individual aluminum atom adsorbed on the (111) surface of silver under an equibiaxial compressive strain of 3% / r2SCAN+rVV10 (remark: not checked against measurements) / hopping diffusion barrier in the easiest direction: 0.057 eV / barrier for exchange with a surface atom: 0.638 eV
Co monomer on a monolayer of Pd strained pseudomorphically to Cu(111) / DFT-PBEsol (remark: not checked against measurements; the adatom is metastable, as it's lower once it enters or rearranges the surface; the adatom is partly embedded, or the surface buckles under it; the added element's arrangement is assumed) / hopping diffusion barrier in the easiest direction: 0.258 eV
single molybdenum adatom on the (111) surface of iridium with quarter-monolayer sulfur coverage / DFT-PBEsol (remark: not checked against measurements; the adatom is metastable, as it's lower once it enters or rearranges the surface; it may sink or react before it hops; the added element's arrangement is assumed) / hopping diffusion barrier in the easiest direction: 0.952 eV
one adsorbed F atom on an Au(100) substrate / RPBE (remark: the same calculation in r2SCAN+rVV10 missed its lab check on barriers) / hopping diffusion barrier in the easiest direction: 0.154 eV
one adsorbed Na atom on an Pd(100) substrate / r2SCAN+rVV10 (remark: this method missed its lab check on barriers; the slab's magnetism may be an artefact) / hopping diffusion barrier in the easiest direction: 0.147 eV
individual gold adatom on the surface of monolayer 1T-HfS2 / HSE06//r2SCAN+rVV10 (remark: the same calculation in r2SCAN+rVV10 missed its lab check on barriers; the program warned about an electronic state; may depend on the cell and k-mesh) / hopping diffusion barrier in the easiest direction: 0.035 eV
single nitrogen adatom on a bare GaAs(110) surface / DFT-PBEsol (remark: the same calculation in r2SCAN+rVV10 missed its lab check on barriers; the adatom is metastable, as it's lower once it enters or rearranges the surface; it may sink or react before it hops) / hopping diffusion barrier in the easiest direction: 0.960 eV / hopping diffusion barrier in the second easiest direction: 1.868 eV
one adsorbed sodium atom on a dimerized Si(100)-(2×1) surface whose dimer atoms each carry a single chlorine atom / r2SCAN+rVV10 (remark: this method missed its lab check on barriers; may depend on the cell and k-mesh) / hopping diffusion barrier in the easiest direction: 0.632 eV
isolated Co adatom on Co(0001) with in-surface Cr at a concentration of 1/4 ML / r2SCAN+rVV10 (remark: not checked against measurements; the added element's arrangement is assumed) / hopping diffusion barrier in the easiest direction: 0.709 eV
single tungsten adatom on Mo(110) whose surface layer is a quarter Pb / RPBE (remark: not checked against measurements; the adatom is metastable, as it's lower once it enters or rearranges the surface; the added element's arrangement is assumed) / hopping diffusion barrier in the easiest direction: 1.771 eV / barrier for exchange with a surface atom: 1.457 eV
isolated Ag_ad on Pt(111) (biaxial tension, ε = 3%) / r2SCAN+rVV10 (remark: not checked against measurements; the slab's magnetism may be an artefact) / hopping diffusion barrier in the easiest direction: 0.147 eV
adsorbed Bi monomer on clean α-Al2O3(0001) / r2SCAN+rVV10 (remark: this method missed its lab check on barriers) / hopping diffusion barrier in the easiest direction: 0.431 eV
a single W adatom on Ta(110) with Pb in a quarter of its top layer / DFT-PBEsol (remark: not checked against measurements; the adatom is metastable, as it's lower once it enters or rearranges the surface; the added element's arrangement is assumed) / hopping diffusion barrier in the easiest direction: 1.613 eV
a single Os adatom on bare GaN(10-10) / DFT-PBEsol (remark: the same calculation in r2SCAN+rVV10 missed its lab check on barriers; the adatom is metastable, as it's lower once it enters or rearranges the surface; it may sink or react before it hops; assumes that the spin changes freely along the path; functionals disagree on its spin) / hopping diffusion barrier in the easiest direction: 0.798 eV / hopping diffusion barrier in the second easiest direction: 2.305 eV
one adsorbed Mg atom on an Rh(110) substrate / DFT-PBEsol (remark: the same calculation in r2SCAN+rVV10 missed its lab check on barriers) / hopping diffusion barrier in the easiest direction: 0.248 eV / hopping diffusion barrier in the second easiest direction: 1.179 eV / barrier for exchange with a surface atom: 0.930 eV
single sodium adatom on a bare InAs(110) surface / rev-vdW-DF2 (remark: the same calculation in r2SCAN+rVV10 missed its lab check on barriers) / hopping diffusion barrier in the easiest direction: 0.232 eV / hopping diffusion barrier in the second easiest direction: 0.565 eV